formula	case	theory	result
the gas-phase ligand exchange AlHCl2 + BH3 → AlH2Cl + BH2Cl	-	ωB97X-D3(BJ)	r(Al–Cl) of the reacting bond in the first reactant 2.08 Å; MBO(Al–Cl) for the reacting bond in the first reactant 1.23; Hirshfeld charge q_Al in reactant 1 0.54 e; length of the boron–hydrogen bond that reacts in the second reactant 1.20 Å; B-H Mayer BO (reacting bond, reactant 2) 0.98; Hirshfeld (stockholder) charge of boron in the second reactant 0.18 e
the reactant complex of the gas-phase ligand exchange NbH2Cl3 + AlH3 → NbH3Cl2 + AlH2Cl	singlet	ωB97X-D3(BJ)	Al–Cl separation for the bond created by the reaction 3.46 Å; Mayer bond index of the Al-Cl bond that the reaction creates 0.00
product complex of the gas-phase ligand exchange Ti(CH3)CpCl2 + Al(CH3)3 → Ti(CH3)2CpCl + Al(CH3)2Cl	multiplicity: singlet	ωB97X-D3(BJ)	Al–Cl separation for the bond created by the reaction 2.26 Å; Mayer bond index of the Al-Cl bond that the reaction creates 0.64
the product complex of the gas-phase ligand exchange ReCl5 + Al(CH3)3 → Re(CH3)Cl4 + Al(CH3)2Cl	triplet	ωB97X-D3(BJ)	Al–Cl separation for the bond created by the reaction 2.28 Å; Mayer bond index of the Al-Cl bond that the reaction creates 0.65
intermediate in the gas-phase ligand-exchange reaction ReCl5 + AlH(CH3)2 → ReHCl4 + Al(CH3)2Cl	triplet, with both the old and the new bonds, off the path	ωB97X-D3(BJ)	Al–Cl separation for the bond created by the reaction 2.27 Å; Mayer bond index of the Al-Cl bond that the reaction creates 0.68
product complex of the gas-phase ligand exchange CoCl2 + Al(N(CH3)2)3 → Co(N(CH3)2)Cl + Al(N(CH3)2)2Cl	multiplicity = 4	ωB97X-D3(BJ)	Al–Cl separation for the bond created by the reaction 2.13 Å; Mayer bond index of the Al-Cl bond that the reaction creates 1.16